First-principles data

monoclinic indium gallium zinc oxide (InGaZnO4) in P2/m, native Ga interstitial, cation-ordered cell, M = 1 μB at charge +2, M = 0 μB at charge +1, metastable structure in charge state +1
functional: r2SCAN
remark: one charge is never the lowest (negative U); the same atoms are lower as another defect; from an extrapolated curve; such values missed their lab check
E_rel (q = +1, from the q = +2 geometry): 0.43 eV
S (q = +1, from the q = +2 geometry): 9.7

diamond cubic elemental silicon in Fd-3m, C interstitial neighboring the H interstitial, N↑ − N↓ equivalent to 1 μB at q = 0 and 0 μB at q = -1
functional: HISS
remark: such values missed their lab check
E_rel (q = 0, from the q = -1 geometry): 0.27 eV
S (q = 0, from the q = -1 geometry): 14
effective vibrational energy ħΩ of the charge 0 state along the 0/-1 configuration coordinate: 20 meV
E_rel (q = -1, from the q = 0 geometry): 0.18 eV
S (q = -1, from the q = 0 geometry): 9.3
effective vibrational energy ħΩ of the charge -1 state along the 0/-1 configuration coordinate: 19 meV